DFT results

crystal & symmetry & functional & electron effective mass m* [m_0] \\
\hline
monoclinic ScTaO₄ & P2₁ & r²SCAN & 2.24 \\